Calculated properties

Q: What does r2SCAN give for the (10-1) face of monoclinic Ba<sub>2</sub>CaUO<sub>6</sub> (P2<sub>1</sub>/c) (O-terminated, with O beneath)?
A: The E − E<sub>VBM</sub> of occupied surface states is 0.76 eV and the tensile surface stress τ averaged over in-plane directions is -0.3 N/m.

Task: estimate the r2SCAN result for the (101) face of orthorhombic Sr<sub>2</sub>Si (SrSi-terminated, with Sr beneath).
Answer: E − E<sub>VBM</sub> of occupied surface states 0.22 eV, surface LUMO depth below the bulk conduction band minimum 0.17 eV and tensile surface stress τ averaged over in-plane directions 0.1 N/m

Task: estimate the r2SCAN result for the (010) face of monoclinic CaMgSi<sub>2</sub>O<sub>6</sub> (C2/c) (Mg-terminated, with 2 O beneath).
Answer: E − E<sub>VBM</sub> of occupied surface states 0.72 eV and tensile surface stress τ averaged over in-plane directions 0.8 N/m

Task: estimate the r2SCAN result for the (001) face of monoclinic LiDyP<sub>4</sub>O<sub>12</sub> (C2/c) (terminated by half a layer of O, with O, half a layer of O and P beneath) (remark: 4f levels left out).
Answer: E − E<sub>VBM</sub> of occupied surface states 1.67 eV, surface LUMO depth below the bulk conduction band minimum 0.11 eV and tensile surface stress τ averaged over in-plane directions 0.8 N/m

Q: What does r2SCAN give for the (10-12) surface of BaAl(BO3)F2 (P-62c) (ending in F (out of OF) over O (out of OF) and F)?
A: The E − E<sub>VBM</sub> of occupied surface states is 1.64 eV, the surface LUMO depth below the bulk conduction band minimum is 0.80 eV and the tensile surface stress τ averaged over in-plane directions is 0.0 N/m.

Q: What does r2SCAN give for the (11-20) surface of GaF3 (R-3c) (ending in half a plane of F over half a plane of F and F)?
A: The E − E<sub>VBM</sub> of occupied surface states is 1.84 eV and the tensile surface stress τ averaged over in-plane directions is 0.0 N/m.

Q: What does r²SCAN+rVV10 give for the (310) surface of Ca3PI3 (I4132) (ending in half a plane of I over Ca)?
A: The E − E<sub>VBM</sub> of occupied surface states is 0.25 eV and the tensile surface stress τ averaged over in-plane directions is 0.3 N/m.

Task: estimate the r²SCAN+rVV10 result for the (-111) face of triclinic C<sub>24</sub>H<sub>26</sub>Cd<sub>2</sub>N<sub>4</sub>O<sub>10</sub> (P-1) (H-terminated, with 2 H beneath).
Answer: E − E<sub>VBM</sub> of occupied surface states 0.31 eV and tensile surface stress τ averaged over in-plane directions 0.3 N/m

Q: What does r²SCAN+U give for a (10-10) slab of 2H-barium nickelate (P63/mmc) (top layer Ba, then O)?
A: The E − E<sub>VBM</sub> of occupied surface states is 0.16 eV and the tensile surface stress τ averaged over in-plane directions is 1.2 N/m.

Task: estimate the r2SCAN result for the (001) face of orthorhombic SrTm<sub>2</sub>O<sub>4</sub> (Pnma) (O-terminated, with O and Sr beneath) (remark: 4f levels left out).
Answer: E − E<sub>VBM</sub> of occupied surface states 0.29 eV, surface LUMO depth below the bulk conduction band minimum 0.61 eV and tensile surface stress τ averaged over in-plane directions -0.3 N/m

Task: estimate the r²SCAN+U result for the (11-20) face of rhombohedral Ca<sub>3</sub>NiMnO<sub>6</sub> (R-3c) (terminated by 2 Ca, with 2 O beneath).
Answer: E − E<sub>VBM</sub> of occupied surface states 0.39 eV, surface LUMO depth below the bulk conduction band minimum 0.13 eV and tensile surface stress τ averaged over in-plane directions 1.0 N/m

Q: What does r2SCAN give for the (011) surface of Ba(N3)2 (P21/m) (ending in 4 N over N)?
A: The E − E<sub>VBM</sub> of occupied surface states is 0.38 eV and the tensile surface stress τ averaged over in-plane directions is 0.3 N/m.